DFT results

When a defect pair of gallium at the silicon position and sulfur at the oxygen position in low quartz (silica) (defect charge +2, C1 point symmetry) is calculated with HSE06 at r2SCAN's lattice, the S-O bond distance at the defect site is 1.583 Å.